Calculated properties

VTaHf₂S₄Se₄ in C2/m, no. 12
functional: r2SCAN+D3(BJ)
remark: doubtful: the cell and its end members may not have kept one structure
enthalpy of mixing ΔH_mix from the P2/m end members HfTaS₂Se₂ and HfVS₂Se₂: -36.18 meV per atom